With r²SCAN, we obtain for a Zn atom (bonded to 4 O; 3.97 Å from the defect) at an O vacancy holding one H (charge -1; as H on metal; the missing O was bonded to 2 In, 1 Ga and 1 Zn; nearest metals In at 1.8 Å, In at 2.2 Å, Ga at 2.4 Å, Zn at 2.8 Å and Zn at 3.4 Å) in amorphous In-Ga-Zn-O (In:Ga:Zn = 2:1:3) (remark: such values missed their lab check; a learned potential made the glass; it may ionize in a larger cell; metals trap two of the electrons, and in HSE06 such forms are almost never as stable as charge +1; includes a lasting rearrangement of the glass) a nuclear quadrupole coupling constant C_Q of ⁶⁷Zn of -21.1 MHz and a η_Q of 0.87.
Calculations on the reaction Si-O + NH3 → Si-NH2 + H-O of one molecule with one Si-O bond in a-Hf2Si2O5N2 (at one 1.6 Å bond picked as typical, with the attacked Si bonded to 2 O and 2 N, and the leaving O to 1 Si and 2 Hf at angles of 94° and 154° to the bond) with transition-state theory on r2SCAN+rVV10 (remark: not checked against measurements; a learned potential made the glass; other bonds change too; may be several orders of magnitude too high; the search is unsure in glasses with a metal; the highest of 3 saddles; includes the molecule's move from another atom, where it may react more easily; rough, as the saddle's unstable mode wasn't resolved; a higher saddle may lie on the way; no tunnelling or back reaction) yield a base-10 logarithm of the unimolecular rate constant in s⁻¹ for reaction of the pre-reactive complex at 25 °C of -23.9.
With LAK on r2SCAN geometries, we obtain for a Ga atom (bonded to 4 O; 2.50 Å from the defect) at an O vacancy holding two H (charge +2; as one H on metal and a hydroxyl; the missing O was bonded to 2 Ga and 1 Zn; nearest metals Ga at 1.8 Å, Ga at 2.1 Å, Zn at 2.5 Å, Ga at 2.9 Å and Ga at 3.1 Å) in amorphous Ga-Zn oxide (Ga:Zn = 5:1) (remark: such values missed their lab check; a learned potential made the glass) a ⁷¹Ga quadrupolar coupling constant C_Q of -21.7 MHz.
With TASK, we obtain for chlorine interstitial close to the amorphous HfO2/amorphous InGaZn4O7 interface (3.2 Å into the amorphous InGaZn4O7 from interface 2, bonded to 3 Hf + 1 In + 1 Zn at charge +3, bonded to 2 Zn at charge -1) (remark: one site in one model; shallow levels aren't counted) a thermodynamically stable charge state with E_F at the valence band maximum of amorphous InGaZn4O7 of 1 e and a charge state of lowest formation energy at the conduction band minimum of amorphous InGaZn4O7 of -1 e.
With r²SCAN, we obtain for cleavage through a sheet of interstitial H in the (111) plane of Ge in Fd-3m (14.31 H per nm² or 2 per primitive cell of the plane, neutral cell, cut between atomic planes 2.46 Å apart, with H in the crystal before cleaving) (remark: the guests by themselves already part the crystal; on a coarser k-mesh) a length increase ΔL perpendicular to the sheet of 2.68 Å.
Calculations on Al_Hf in the TiN(111)/m-HfO2(001)/TiN(111) stack (7.5 Å from the electrode's outer plane at interface 2, in the monoclinic HfO2, at a site bonded to 7 O, 6.3×10¹³ per cm²) with r²SCAN (remark: one site in one model) yield a number of electrons donated to the metal gate by the defect, Bader partitioning of 0.04, a length of the shortest bond formed by the Al atom, with O of 1.850 Å and a Bader charge on Al of 2.60 e.
Calculations on an ordered monolayer of the alkyne C8H6 (R-C≡CH → RCC* + ½ H2, R = phenyl) on pristine Pt(111) (3.75 molecules per nm², 1 per cell) with BEEF-vdW on rev-vdW-DF2 geometries (remark: not checked against measurements) yield a ΔE_rxn per molecule (vs uncoated surface + gas, negative if favourable) of -1.15 eV and a work function of the unfunctionalized surface of 5.92 eV.
Calculations on the recoil ejection of Ir from the surface of bare Ir(111) surface (kick 25° from the outward normal at a random open azimuth to the Ir atom, which has 9 Ir-Ir bonds to the surface and is outermost, 0.76 nm² cell at 0 K, one trajectory after a recoil of 12.25 eV) with r2SCAN molecular dynamics yield a force on Ir at 162.77 fs (positive back toward the surface) of 1.93 eV/Å, a force on Ir at 217.99 fs (positive back toward the surface) of 0.87 eV/Å and a force on Ir at 305.66 fs (positive back toward the surface) of 0.29 eV/Å.
Calculations on a Zn atom (bonded to 4 O; 3.19 Å from the defect) at an O vacancy holding one H (charge -1; as H on metal; the missing O was bonded to 2 In and 2 Zn; nearest metals Zn at 1.8 Å, In at 2.3 Å, In at 2.4 Å, Zn at 2.7 Å and Zn at 3.6 Å) in amorphous In-Zn oxide (In:Zn = 1:5) with HSE06 on r2SCAN geometries (remark: such values missed their lab check; a learned potential made the glass; it may ionize in a larger cell; metals trap two of the electrons, and in HSE06 such forms are almost never as stable as charge +1) yield a nuclear quadrupole coupling constant C_Q of ⁶⁷Zn of -18.8 MHz.
Calculations on an O atom (bonded to 3 In; to 4 In without the defect; 3.06 Å from the defect) at an O vacancy holding one H (charge +1; as H on metal; the missing O was bonded to 4 In; nearest metals In at 2.0 Å, In at 2.3 Å, In at 2.4 Å, In at 2.8 Å and In at 4.0 Å) in amorphous In2O3 with r²SCAN (remark: not checked against measurements; a learned potential made the glass; without the cell's charged background, about 0.2 eV higher per unit of positive charge; with the core hole its sign may differ) yield an initial-state O 1s core-level binding energy shift relative to the O average in the defect-free film of 0.17 eV and an O 1s binding energy shift without final-state effects, relative to the same atom in the absence of the defect of -0.12 eV.
With PBEsol on r2SCAN geometries, we obtain for scandium diffusion via vacancies in rhodium aluminide (RhAl) in Pm-3m, cubic (on Rh's site, paired with a vacancy of Rh) (remark: not checked against measurements; may not be converged with the cell's size) a binding energy of the solute–vacancy pair (positive values mean binding) of 0.28 eV.
Calculations on the monocation [HgBr(H2O)4]⁺ in water solution (distorted square pyramidal, singlet) with B3LYP-D4/C-PCM with no outer waters yield a d(Hg–Br) of 2.497 Å, a shortest Hg–OH2 bond length of 2.297 Å and a maximum Hg–O(water) bond length of 2.593 Å.
Calculations on H at a subsurface interstitial site of W(100) (1.2 H atoms/nm², most stable site up to 2.15 Å deep) with r2SCAN+rVV10 on rescaled rev-vdW-DF2 geometries (remark: the same calculation in rev-vdW-DF2 missed its lab check on pure metals) yield an absorption energy of H relative to ½ H2(g) (negative = exothermic) of 0.72 eV and an E − E(H on surface) of 1.74 eV.
With r2SCAN on r2SCAN+rVV10 geometries, we obtain for an N atom (bonded to N and O) of intact adsorbed N2O on amorphous HfO2 surface at a coverage of 6.7 F atoms per nm² (coverage 0.84 per nm²) (remark: one small patch, and a learned potential made the glass; the surface is metastable, as it has a lower form) a net Bader charge of the nitrogen atom in the ground state of -0.08 e.
With r2SCAN+rVV10, we obtain for the reaction O-H* + ZnMe2 → O-ZnMe* + CH4 (first ligand exchange) on low-cristobalite SiO2(101) carrying 4.9 single (Q³) SiOH groups per 100 Å² (1.63 nm² cell) a zero-point correction to the barrier height measured from the adsorbed reactants of -0.10 eV, a change in zero-point energy from the separated reactants to the transition state of -0.06 eV, a zero-point vibrational energy (ZPVE) correction to the adsorption energy prior to reaction of 0.04 eV and a ZPE contribution to ΔE_rxn (separated products relative to separated reactants) of 0.02 eV.
Calculations on aqueous-phase B–O cleavage of the borosilicate glass model B(OH)F–OSi(OH)3 by the H3PO4/H3O⁺ combination (3 further explicit waters, etchant at 1 mol/L, its parts already together, associative path) with ωB97M-V/SMD//B3LYP-D4 (remark: this method missed its lab check) yield a ΔG‡(25 °C, largest rise from reactants or any earlier minimum) of 53.0 kJ/mol and a log10 k (Eyring, per bond, k in s⁻¹, 25 °C, 1 M preassociated etchant) of 3.5.